At the PBEsol level, Sr2HfTiO6 in P4/mmm (at 2.5 GPa) shows a (V − V0)/V0 of -1.348 %.